Calculated properties

N-type carriers in strontium metavanadate (P$\bar{3}$1m) was studied in HSE06 + SOC, where its Seebeck coefficient at 600 K (doping 1e+18 per cm³) equals -760 μV/K, its Seebeck coefficient at 600 K (doping 1e+19 per cm³) equals -562 μV/K, its Seebeck coefficient at 600 K (doping 1e+20 per cm³) equals -363 μV/K and its Seebeck coefficient at 600 K (doping 1e+21 per cm³) equals -167 μV/K.